r2SCAN meta-GGA run on ordered Mg0.4Cd0.6Te0.2S0.8 [I-4m2] finished: E_f = -1.07 eV per atom
r²SCAN+rVV10 run on ZnGaSnSb3 [Imm2] finished: E_f = -0.09 eV per atom